[harmonic transition-state theory on r2SCAN+rVV10//rev-vdW-DF2] CH3O(ads) → CH3(ads) + O(ads) on NiAl(110) with mixed Al/Ni termination (remark: the same calculation in rev-vdW-DF2 missed its lab check on barriers): log10 of the forward rate coefficient in s⁻¹ at 200 °C = -2.8, log10 of the forward rate coefficient in s⁻¹ at 300 °C = 0.0, log10 of the forward rate coefficient in s⁻¹ at 400 °C = 2.0, base-10 logarithm of the per-site reverse rate constant in s⁻¹ at 300 °C and unit coverages = -3.8
[ωB97M-V//ωB97X-D3(BJ)] gas-phase dissociative ionization e⁻ + ZrCpMe3 → ZrMe3⁺ + Cp + 2 e⁻ (remark: not checked against measurements): thermochemical onset at 0 K = 10.78 eV
[r²SCAN] InGaZnO4 (IGZO) [P2/m], silver-for-gallium substitution, cation-ordered cell, M = 1 μB at charge -1, M = 0 μB at charge -2 (remark: one charge would lose its carrier to a band; such barriers missed their lab check, and real ones can be far lower): classical barrier to electron trapping by the defect in charge state -1, from configuration-coordinate curves = 0.35 eV, nonradiative electron capture barrier in the Marcus approximation, charge state -1 before capture = 0.34 eV, ΔE_b for h⁺ capture (Marcus), initial charge state -2 = 0.25 eV
[transition-state theory on optB88-vdW//r2SCAN+rVV10] OH-covered wurtzite CoO(0001) (5.7 bridging OH/nm²) as a model for the native oxide on Co, reaction [C5H7O2]* + Ru(tmm)(CO)3 → [C5H7O2]Ru(tmm)(CO)2* + CO (Ru(tmm)(CO)3 = tricarbonyl(trimethylenemethane)ruthenium) at a full inhibitor layer of acetylacetone (enol) (bound by Hacac + OH* → C5H7O2* + H2O; 2.8 per nm²), surface cell area 1.40 nm², p = 10 Pa (remark: not checked against measurements; from a constrained structure, not a true saddle; other bonds change too; this method nearly closes the oxide's gap; with estimated vibrations): log10 of the first-order rate constant for reaction of the adsorbed species, in s⁻¹, at 250 °C = -31.2
[DD-PBE0 on HSE06 geometries] c-silicon, tin-silicon pair (Sn_{Si}–Si_{i}), charge +1, spin 1/2, about Cs symmetry, nucleus: Si with 4 Si at 2.38 to 2.39 Å, 2.77 Å from the atom with the most spin (remark: this charge is never the stable one; the isotropic part lacks core polarization): Fermi-contact hyperfine coupling a for silicon-29 = -103 MHz, axial component b of the ²⁹Si hyperfine tensor (A∥ = a + 2b) = 0.35 MHz
[transition-state theory on CCSD(T)//PBE0-D3(BJ)] gas-phase reaction SiMe3(NMe2) + H2O → SiMe3(OH) + HNMe2 (remark: not checked against measurements; the barrier from the reactants' complex may be much higher): log10(k_obs/s⁻¹) under pseudo-first-order conditions, 100 Pa co-reactant, 200 °C = -7.6, log10(k_obs/s⁻¹) under pseudo-first-order conditions, 100 Pa co-reactant, 300 °C = -5.9, log10(k_obs/s⁻¹) under pseudo-first-order conditions, 100 Pa co-reactant, 400 °C = -4.8
[LAK on r2SCAN geometries] GaAs (F-43m) with Cd on 3.7% of the Ga sites (8.1×10²⁰ cm⁻³), periodic array of neutral dopants, at the undoped r2SCAN lattice, no spin-orbit coupling (remark: the same calculation in HSE06 missed its lab check): absorption-edge blueshift of the pristine host in the rigid-band approximation (RBA) at equivalent hole doping = 0.454 eV, rigid-band optical mass of the undoped host at the same hole density = 0.431 m_0, bare plasma frequency ω_p of the pristine host under rigid-band p-type doping to the same carrier density = 1.61 eV
[LAK on r2SCAN geometries] P-substituted SiGe (F-43m, 1.56% P occupancy on the Si site, 3.7×10²⁰ cm⁻³), long-range-ordered alloy, regularly spaced neutral dopants, constrained to the pristine r2SCAN cell, no SO coupling (remark: the same calculation in HSE06 missed its lab check): calculated host band gap change from the same number of free electrons alone (jellium countercharge, no dopant atoms) = -0.001 eV, electron effective mass from the plasma frequency (undoped host in jellium, same n) = 0.338 m_0, intraband plasma frequency of the pure host at equal electron doping with a homogeneous neutralizing background = 1.22 eV
[r2SCAN with HSE06 band edges] β-molybdenum disilicide [P6222], germanium-for-silicon substitution (remark: this method missed its lab check): only stable charge state q = 0.00 e
[r2SCAN+rVV10] F at the Rh(111)/bilayer graphene coincidence interface, 1 solute per 0.81 nm², 13:16 surface-cell coincidence, twist 13.9°, graphene strain -1.6% and -1.6% (remark: not checked against measurements; an idealized interface, with no sites tried inside the graphene; the host has moments that may be an artifact): free-surface segregation energy of a solute from a substitutional site in bulk Rh to the Rh fracture surface (negative if bound) = -3.84 eV
[r2SCAN+rVV10] B3 (zinc blende) Al0.75Sc0.25N containing 6.25 at.% substitutional Mg (cation-site basis) and 2.08% compensating V_N (N-site basis), stress-free, Al33Sc12Mg3N47 SQS supercell, one configuration (remark: not checked against measurements): E − E_wz = 122.9 meV per formula unit
[transition-state theory on RPBE//r2SCAN+rVV10] hydroxylated (101) surface of α-cristobalite SiO2, 4.9 OH nm⁻², all single silanols, reaction O-SiMe3* + H2O → O-H* + SiMe3(OH) (inhibitor's displacement; following O-H* + SiMe3(NMe2) → O-SiMe3* + HNMe2; the grafted Si is bonded to one O of the surface), slab model with a 1.63 nm² lateral cell (remark: not checked against measurements): log10(rate/s⁻¹) per free site from the gas at 1 Torr, 100 °C = -19.5, log10(rate/s⁻¹) per free site from the gas at 1 Torr, 200 °C = -15.2, log10(rate/s⁻¹) per free site from the gas at 1 Torr, 300 °C = -12.3, log10(rate/s⁻¹) per free site from the gas at 1 Torr, 400 °C = -10.3, log k (base 10, s⁻¹) referenced to the adsorbed state, T = 100 °C = -12.4, log k (base 10, s⁻¹) referenced to the adsorbed state, T = 200 °C = -7.3
[PBEsol ΔSCF on HSE06 geometries] SiO2-capped Si0.75Ge0.25(001) pseudomorphically strained to silicon, O atom (bonded to 1 H at 1.00 Å and 2 Si at 1.82 to 1.83 Å; bonded to the added H; at the interface) at interstitial H (charge +1; 1.0 Å into the amorphous SiO2 from the interface) in a stack (remark: atoms' shifts narrowly missed their lab check; one small model of the interface; the alloy is an ordered stand-in): ΔBE (O 1s, same atom, with defect minus without) = 2.62 eV, O 1s chemical shift due to initial-state effects, relative to the same atom in the defect-free system = 2.40 eV, final-state (screening) contribution to the O 1s binding energy shift relative to the same atom in the defect-free structure = 0.22 eV
[r2SCAN+rVV10 with HSE06 band edges] γ-indium monoselenide, interstitial ruthenium atom (remark: a lower state may be missing; less sure for a partly filled d or f shell; a charge may not be stable): (0/1−) CTL above the VBM = 1.15 eV, (0/1−) CTL below the CBM = 0.00 eV
[ωB97M-V/SMD//B3LYP-D4] aqueous cleavage of the Si-F bond of Si(OSiH3)3-F (a cluster model of fluorinated SiO2) by water (helped by F⁻), with 3 extra explicit water molecules and 1 M etchant, via an associative route (remark: this method missed its lab check): electronic energy of the product complex relative to the isolated reactants = -42.6 kJ mol⁻¹
[LDA on r2SCAN+rVV10 geometries] a free-standing (010) film of 6 cation layers cut from monoclinic (P21/c) Hf0.5Zr0.5O2, Hf and Zr in alternate planes, with 2 × (O added as a peroxide) on each face per 27 Å² cell (remark: not checked against measurements): surface energy per unit area (mean of both faces, relative to the crystal and free O2 at 0 K) = 1.14 J m-2, E_rel w.r.t. monoclinic P21/c bulk and O2(g) at 0 K = 314.4 meV per cation, adsorption energy per O atom as peroxide, relative to the bare film and O2 (negative if favorable) = -0.422 eV, abs. face-to-face vacuum-level offset = 0.02 eV
[r²SCAN] amorphous InGaZnO_x (In/Ga/Zn molar ratio 2/2/1), O atom (bonded to 2 In, 1 Ga and 1 Zn; 2.79 Å from the defect) at interstitial H (charge -1; as H on metal; nearest metals Ga at 1.6 Å, In at 2.5 Å, Zn at 3.3 Å, Zn at 3.3 Å and In at 3.3 Å) (remark: such values missed their lab check; a learned potential made the glass; usually not the lowest form at this charge): C_Q(¹⁷O) = 3.17 MHz, η_Q = 0.18
[HSE] 4H-silicon carbide [P63mc], interstitial tungsten atom, 4H polytype, charge +3, spin 1/2, about Cs symmetry, nucleus: C with 3 Si at 1.87 to 1.97 Å and 1 W at 1.98 Å, 1.98 Å from the atom with the most spin: isotropic ¹³C hyperfine coupling constant = -1.04 MHz, dipolar part of the ¹³C hyperfine interaction, (A∥ − A_iso)/2 = 13.3 MHz, N↑ − N↓ in the atom's Voronoi cell = 0.117 electrons, s-orbital spin population in the atom's PAW sphere = 0.002 electrons, integrated p spin density inside the atomic PAW sphere = 0.055 electrons
[scalar-relativistic r2SCAN] an isolated pair of neutral Rh and I atoms, lowest electronic state found: energy of the next electron configuration found above the lowest at 0.35 Å separation = 0.01 eV, energy of the next electron configuration found above the lowest at 0.5 Å separation = 0.82 eV, energy of the next electron configuration found above the lowest at 0.6 Å separation = 0.65 eV, energy of the next electron configuration found above the lowest at 0.7 Å separation = 0.74 eV, energy of the next electron configuration found above the lowest at 1.2 Å separation = 0.43 eV, energy of the next electron configuration found above the lowest at 1.3 Å separation = 0.05 eV
[HSE06+rVV10 on r2SCAN+rVV10 geometries] single Na atom on free-standing graphene with a divacancy whose rim is decorated with one H on each of its 4 atoms (remark: the same calculation in r2SCAN+rVV10 missed its lab check): −ΔE_ads at the most stable site, relative to the free atom = 0.91 eV, ΔE_TS for atom permeation, referenced to the gas-phase atom = 1.25 eV, energy at the global minimum site vs. adatom on the pristine sheet = -0.12 eV, ΔE_TS for passing through the sheet (ref. adatom on pristine sheet) = 2.04 eV
[HSE06 (relaxed in HSE06) + transition-state theory with r2SCAN prefactors] interstitial H in amorphous In-Ga-Zn oxide (In:Ga:Zn = 3:2:1), 174-atom sample no. 2 (remark: a learned potential made the glass; the activation energy is too high, to judge by measurements): activation energy for defect diffusion (charge +1, 100–400 °C) = 1.01 eV, lg(D_0 / cm² s⁻¹), charge state +1, Arrhenius fit over 100–400 °C = -1.7
[PBE0-D3(BJ)] gas-phase reaction Zr(MeCp)(NEt2)3 → Zr(MeCp)(NEt2)2 + NEt2 (remark: not checked against measurements): BDE at 298 K = 325.0 kJ mol⁻¹, ΔS of reaction at T = 298 K and p = 1 bar = 221 J/(mol K)
[r2SCAN+rVV10] restructured clean β-Ga2O3(010) after a surface hydrogen uptake of 2.9 atoms nm⁻², periodic surface cell, 1.37 nm² in area (remark: a rebuilt layer, which a real surface needn't reach): mean QTAIM (Bader) atomic charge in the starting surface, surface O subsequently bonded to 1 added H = -1.30 e, q_O from Bader analysis, averaged over surface O with 1 bonded added H, after modification = -1.27 e, d_bb(O–Ga), mean over intact back bonds, before modification, surface O bonded to 1 added H = 1.889 Å, avg. O-Ga back bond length, modified surface, intact bonds, surface O with 1 added H = 1.899 Å
[ωB97X-D3(BJ)] gaseous GaHEt2⁻, doublet, anion of: diethylhydridogallium (remark: the ion is at best metastable): charge on the Ga atom from Hirshfeld population analysis (HPA) = -0.03 e, Hirshfeld charge on the terminal H atom bonded to the central Ga = -0.22 e, net charge on each ethyl moiety from Hirshfeld population analysis = -0.37 e, spin population (Hirshfeld) of the gallium atom = 0.73, Hirshfeld spin density on the terminal H of the central Ga atom = 0.05, Hirshfeld spin population on each ethyl ligand = 0.11
[optB86b-vdW] a 4-layer stack of WSi2N4 in AbBcBbA BcCaCcB CaAbAaC AbBcBbA stacking, sites lettered from the bottom, anions in capitals (remark: not checked against measurements): calculated E_g = 1.65 eV
[r2SCAN+rVV10] GaN (wurtzite), Dy content 4.17% of cation sites, stress-free, Ga46Dy2N48 SQS supercell, one configuration: cell volume divided by the number of cation sites = 23.09 Å^3, c/a axial ratio = 1.624, mean internal coordinate u = 0.3775
[RPBE on r2SCAN+rVV10 geometries] lone Sb atom on a free-standing 1H-MoS2 sheet, one layer thick, with Re substituting for one Mo (remark: not checked against measurements; a trap on the path costs more to leave): through-sheet diffusion barrier from where the atom lands = 6.16 eV
[binary-encounter-Bethe (BEB) theory on Hartree-Fock orbitals with an ωB97M-V threshold] gaseous MoOBr4, name: tetrabromooxomolybdenum (remark: not checked against measurements; Hartree-Fock's electronic state may differ from DFT's): total cross section for ionization by electron impact at 100 eV = 18.7 Å², total cross section for ionization by electron impact at 200 eV = 14.5 Å², total cross section for ionization by electron impact at 500 eV = 8.38 Å², total cross section for ionization by electron impact at 1000 eV = 5.04 Å²
[LAK on r2SCAN geometries] amorphous InGaZnO_x (In/Ga/Zn molar ratio 1/1/4), Zn atom (neighbours O at 1.93, 1.93 and 2.03 Å; H at 1.66 Å; nearest metal Zn at 2.92 Å; 1.66 Å from the defect) at an O vacancy holding two H (charge 0; as two H on metals; the missing O was bonded to 4 Zn; nearest metals Zn at 1.9 Å, Zn at 2.0 Å, Zn at 2.1 Å, Zn at 2.1 Å and Zn at 3.7 Å) (remark: such values missed their lab check; a learned potential made the glass; includes a lasting rearrangement of the glass; the sign means little, as η is near 1): nuclear quadrupole coupling constant C_Q of ⁶⁷Zn = 9.6 MHz, η_Q = 0.99
[ωB97M-V//ωB97X-D3(BJ)] gas-phase DEA pathway of ZrF4(CO) with ZrF4⁻ as the ionic fragment and CO as the neutral fragment (remark: not checked against measurements): thermochemical onset at 0 K = -0.28 eV
[r2SCAN+rVV10] Cu2O(100) with a bridging OH density of 5.6 nm⁻², as a model of the native oxide on Cu, reaction O-H* + RuO4 → O* and (RuO4·H)*, 1.43 nm² of surface per supercell: d_TS(H–O) of the bond formed in the reaction = 1.07 Å, d_TS(O–H) of the bond cleaved in the reaction = 1.45 Å, lower bound on the magnitude of the imaginary vibrational frequency at the transition state = 277 cm-1
[r2SCAN-D4//ωB97X-D3(BJ)] gas-phase ion-pair formation e⁻ + Mo(EtCp)2H2 → Mo(EtCp)2H⁺ + H⁻ + e⁻ (remark: not checked against measurements; a ground state's spin is unsure): thermochemical onset at 0 K = 7.86 eV